Calculated properties

[HSE06 hybrid DFT] NaSr2InI2Br4 [P1], at 1 GPa: calculated min. direct gap = 4.068 eV
[HSE06 hybrid DFT] SrPb2Se3 [P-3m1]: calculated min. direct gap = 1.567 eV
[HSE06 hybrid DFT] zinc telluride [P6422], ε_biax = -2.4% in the (11-20) plane: calculated min. direct gap = 1.235 eV, strain energy = 9.873 meV per atom, average in-plane stress (tensile positive) = -2.573 GPa [lab value: unstrained ZnTe (cubic, F-43m): band gap 2.28 eV (300 K, direct)]
[HSE06 hybrid DFT] MgRuO4 [Pnc2], ε_biax = +1.6% in the (001) plane (remark: doubtful: it relaxed to a cell whose proportions differ from the given one's by over 8%): calculated min. direct gap = 1.096 eV, strain energy = 3.928 meV per atom, average in-plane stress (tensile positive) = 3.645 GPa
[r2SCAN meta-GGA] Ca3MoO6 [R3]: calculated min. direct gap = 3.119 eV
[DFT (PBEsol)] Al2CS [P-4m2]: calculated min. direct gap = 1.307 eV
[RS-DDH] CsRbTe [F-43m]: calculated min. direct gap = 3.739 eV
[DFT (PBEsol)] copper(I) tetracyanoborate [P-43m]: calculated min. direct gap = 3.432 eV
[DFT-LDA] ordered Sc0.5In0.5N [Pmma]: calculated min. direct gap = 1.163 eV
[DFT-LDA] Bi2GeO5 [Cmc21], +3% biaxial strain in the (001) plane: calculated min. direct gap = 2.504 eV [lab value: Bi2GeO5 (orthorhombic, Cmc21): optical gap 3.35 eV (powder, nanostructure, from absorption edge near 370 nm, nanosheet microflowers, UV-vis diffuse reflectance)]
[GW (G0W0 from HSE06)] SrGe2Br6 [C2/m]: calculated min. direct gap = 4.215 eV
[DD-RSH-CAM] SOI2 [P21/m]: calculated min. direct gap = 2.402 eV